* diamond-cubic Ge (space group Fd-3m), vacancy of Ge next to interstitial H, at the measured lattice, charge -1: DFT (r2SCAN) (remark: the ground state's spin is unsure) Bader charge of Ge (one atom 2.1 Å from the defect's centre) 0.25 e, Bader charge of Ge (one atom 2.2 Å from the defect's centre) 0.04 e, Bader charge of Ge (mean over 2 atoms 2.4 Å from the defect's centre) 0.07 e, Bader charge of Ge (mean over 2 atoms 3.6 Å from the defect's centre) -0.01 e, Bader charge of Ge (one atom 3.7 Å from the defect's centre) -0.01 e, Bader charge of Ge (mean over 2 atoms 3.8 Å from the defect's centre) 0.01 e
* rutile GeO2 (space group P42/mnm), As on Ge's site next to a vacancy of O, charge +1, atom: Ge with 5 O at 1.79 to 1.89 Å, 2.1 Å from the defect: DFT (r2SCAN) Bader charge of Ge (ground state) 2.47 e, change in the Bader charge of Ge (from the perfect crystal) -0.11 e
* zinc-blende Si₀.₅Ge₀.₅ (space group F-43m), rhodium at the silicon position, an ordered alloy, charge -1, atom: Ge with 1 Rh at 2.36 Å and 3 Si at 2.42 to 2.43 Å, 2.4 Å from the defect: DFT (r2SCAN) (remark: metastable, as the same atoms form a lower defect) Bader charge of Ge (ground state) 0.03 e, change in the Bader charge of Ge (from the perfect crystal) 0.38 e